DFT results

ordered Mg0.125Zn0.875Se (F-43m), substitutional rhodium on the magnesium site (Rh_Mg), ordered phase of the alloy / DD-RSH-CAM / highest stable charge: 1 e / lowest stable charge: -1 e
tetragonal perovskite TiBaO3, platinum interstitial defect (Pt_i) / DD-RSH-CAM (remark: the perfect host is probably unstable at 0 K; a lower state may be missing; a further charge may be stable; this method missed its lab check) / highest stable charge: 4 e / lowest stable charge: 0.00 e
Mg3CdTe4 (P-43m), interstitial Ti, an ordered alloy / DD-RSH-CAM (remark: a lower state may be missing; a further charge may be stable; this method missed its lab check) / highest stable charge: 2 e / lowest stable charge: 0.00 e
ordered ZnSe0.25S0.75 (P-43m), substitutional nickel on the zinc site (Ni_Zn), ordered phase of the alloy / HSE06 (remark: this method missed its lab check) / highest stable charge: 0.00 e / lowest stable charge: -1 e